First-principles data

oxygen vacancy near the Al₂O₃/In₀.₅Ga₀.₅As(110) interface, 4.2 Å into the amorphous Al2O3 from interface 2, the lower (110) face of In0.5Ga0.5As against Al2O3, at a site bonded to 3 Al / HISS (remark: one site in one model; one charge is only metastable; includes a wider rearrangement of the stack; a lower structure may be missing; the same calculation in HSE06 missed its lab check) / +2/+1 CTL relative to the In₀.₅Ga₀.₅As VBM: 1.17 eV